Within DFT (r2SCAN), AlPtCoMn (space group No. 216) is found to have a site moments (Mn) of 3.58 μB, a site moments (Co) of 1.48 μB, a site moments (Pt) of 0.25 μB and a site moments (Al) of -0.08 μB.